DFT results

Q: What does SCAN give for ScInAl2N4 [P-4m2]?
A: The harmonic mean of the directional hole effective masses is 1.006 mₑ.

Task: estimate the r²SCAN result for NaSnAs [P3m1].
Answer: harmonic mean of the directional hole effective masses 0.408 mₑ

Task: estimate the LDA result for Al2CS [I-42d, #122] (remark: doubtful).
Answer: harmonic mean of the directional hole effective masses 0.497 mₑ

Task: estimate the r²SCAN result for BaBiCaF [P4/nmm, #129] (remark: doubtful).
Answer: harmonic mean of the directional hole effective masses 0.942 mₑ